r²SCAN gives Ti2Ta2Ru5Al (Amm2) (+1% axial strain in the [001] direction) an energy relative to the unstrained cell of 1.271 meV/atom and a uniaxial stress, positive in tension of 2.996 GPa. MACE-MPA-0 (machine-learned potential) gives Hf3ZrO8 (I-42m) (under uniaxial strain of +2% in the [001] direction, other dimensions fixed) an energy relative to the unstrained cell of 3.517 meV/atom and a uniaxial stress, positive in tension of 4.751 GPa. AM05 predicts that HfZrTi2O8 (P-4m2) (-2.4% biaxial strain in the (110) plane) has an energy relative to the unstrained cell of 8.408 meV/atom and a mean in-plane stress, positive in tension of -4.493 GPa. rev-vdW-DF2 gives Sn8S3Se3Te2 (Pm) (+1.5% axial strain in the [100] direction) an energy relative to the unstrained cell of 0.385 meV/atom and a uniaxial stress, positive in tension of 0.316 GPa. MACE-MPA-0 (machine-learned potential) gives CuGaW2O8 (P2) ((001)-plane biaxial strain: -4.5%, cell clamped out of plane) an energy relative to the unstrained cell of 53.14 meV/atom and a mean in-plane stress, positive in tension of -18.71 GPa. MACE-MPA-0 (machine-learned potential) gives Al2B3N2P3 (Cm) (+3% uniaxial strain along [010]) an energy relative to the unstrained cell of 4.590 meV/atom and a uniaxial stress, positive in tension of 4.053 GPa. PET-OMAD-S (machine-learned potential) gives Cu4Zn4AsP3 (P-43m) (biaxial ε_∥ = +1.5%, (001) plane) an energy relative to the unstrained cell of 1.290 meV/atom and a mean in-plane stress, positive in tension of 0.919 GPa. r2SCAN+rVV10 predicts that Rb2NiTe2 (Immm) (-1% axial strain in the [010] direction) has an energy relative to the unstrained cell of 0.343 meV/atom and a uniaxial stress, positive in tension of -0.322 GPa. DFT-LDA predicts that 1T-SnSe2 (under uniaxial strain of +1.5% in the [1-100] direction, other dimensions fixed) has an energy relative to the unstrained cell of 1.949 meV/atom and a uniaxial stress, positive in tension of 1.657 GPa. PET-OMat-S (machine-learned potential) gives Ta2AsP (Imm2) (+3% shear strain between [010] and [100]) an energy relative to the unstrained cell of 8.615 meV/atom and a shear stress of 5.424 GPa. PET-OMAD-S (machine-learned potential) predicts that PdPt5Ge3 (Amm2) (under +5.4% shear between [100] and [001]) has an energy relative to the unstrained cell of 8.985 meV/atom and a shear stress of 3.463 GPa. SevenNet-l3i5 (machine-learned potential) predicts that NiZnInSb (P3m1) (+1.5% biaxial strain in the (0001) plane, other dimensions held) has an energy relative to the unstrained cell of 3.986 meV/atom and a mean in-plane stress, positive in tension of 2.067 GPa. PET-OMat-S+D3(BJ) (machine-learned potential) predicts that GaAl5As6 (Pmm2) (biaxial ε_∥ = -1.5%, (001) plane) has an energy relative to the unstrained cell of 3.498 meV/atom and a mean in-plane stress, positive in tension of -1.661 GPa. SevenNet-0 (machine-learned potential) predicts that PtNi3Al4 (Pm) (+3% axial strain in the [010] direction) has an energy relative to the unstrained cell of 4.415 meV/atom and a uniaxial stress, positive in tension of 3.784 GPa. r²SCAN predicts that 14H-SiC (+0.8% axial strain in the [1-100] direction) has an energy relative to the unstrained cell of 0.977 meV/atom and a uniaxial stress, positive in tension of 3.946 GPa. PET-OMat-S (machine-learned potential) gives Ga2ScInO6 (R3) (biaxial ε_∥ = -1%, (0001) plane) an energy relative to the unstrained cell of 2.583 meV/atom and a mean in-plane stress, positive in tension of -3.702 GPa. GGA-PBEsol gives ilmenite LiNbO3 (biaxial ε_∥ = -0.75%, (0001) plane) an energy relative to the unstrained cell of 1.492 meV/atom and a mean in-plane stress, positive in tension of -2.458 GPa. GFN1-xTB (tight binding) predicts that a sheet of MoSe2 (+0.5% uniaxial strain along a shortest lattice vector) has an energy relative to the unstrained cell of 0.188 meV/atom and a uniaxial stress, positive in tension of 0.364 N/m. SevenNet-l3i5 (machine-learned potential) predicts that Si5C7 (Cm) (-0.5% biaxial strain in the (010) plane) has an energy relative to the unstrained cell of 0.378 meV/atom and a mean in-plane stress, positive in tension of -1.138 GPa. PET-OMat-S (machine-learned potential) predicts that PbSnSSe (P4/mmm) (+1% axial strain in the [110] direction) has an energy relative to the unstrained cell of 0.910 meV/atom and a uniaxial stress, positive in tension of 1.059 GPa. GGA-PBE predicts that Al4As3Sb (Pmm2) (biaxial ε_∥ = -0.8%, (100) plane) has an energy relative to the unstrained cell of 1.374 meV/atom and a mean in-plane stress, positive in tension of -1.069 GPa. GGA-PBEsol predicts that SrPbTi2O6 (P4/mmm) (biaxial ε_∥ = +1.5%, (001) plane) has an energy relative to the unstrained cell of 5.828 meV/atom and a mean in-plane stress, positive in tension of 5.109 GPa. GGA-PBE gives SrZrGaSb (Amm2) (-1% uniaxial strain along [100]) (remark: doubtful) an energy relative to the unstrained cell of 0.359 meV/atom. rigid-ion Morse (force field) gives Ruddlesden-Popper Sr2SnO4 (I4/mmm) (biaxial ε_∥ = -0.8%, (110) plane) an energy relative to the unstrained cell of 1.317 meV/atom and a mean in-plane stress, positive in tension of -1.780 GPa. GGA-PBE predicts that cubic Ag2O (Pn-3m) (biaxial ε_∥ = -0.8%, (001) plane) has an energy relative to the unstrained cell of 0.056 meV/atom and a mean in-plane stress, positive in tension of -0.080 GPa. GGA-PBE predicts that TiTaNbCo9 (P4mm) (+1.6% biaxial strain in the (100) plane, other dimensions held) (remark: doubtful) has an energy relative to the unstrained cell of 8.961 meV/atom. SevenNet-l3i5 (machine-learned potential) gives FeCoNi2B2 (Fmm2) (+2.4% axial strain in the [010] direction) an energy relative to the unstrained cell of 4.566 meV/atom and a uniaxial stress, positive in tension of 6.724 GPa. MACE-MPA-0 (machine-learned potential) gives wurtzite ZnO (P63mc) (-0.8% uniaxial strain along [1-100]) an energy relative to the unstrained cell of 0.285 meV/atom and a uniaxial stress, positive in tension of -0.915 GPa. PET-OMat-S (machine-learned potential) gives double perovskite Ba2CaMoO6 (biaxial ε_∥ = +3%, (001) plane) an energy relative to the unstrained cell of 17.94 meV/atom and a mean in-plane stress, positive in tension of 5.881 GPa. GFN1-xTB (tight binding) predicts that InAlP2 (R3m) (biaxial ε_∥ = +2%, (0001) plane) has an energy relative to the unstrained cell of 7.345 meV/atom and a mean in-plane stress, positive in tension of 2.406 GPa. MACE-MPA-0 (machine-learned potential) gives RuFe2Pd (P4/mmm) (biaxial ε_∥ = +0.75%, (100) plane) (remark: not the ground state) an energy relative to the unstrained cell of 0.283 meV/atom and a mean in-plane stress, positive in tension of 0.481 GPa. MACE-MPA-0 (machine-learned potential) predicts that Rh3Si2 (P-3m1) ((10-10)-plane biaxial strain: +3%, cell clamped out of plane) has an energy relative to the unstrained cell of 31.96 meV/atom and a mean in-plane stress, positive in tension of 11.12 GPa.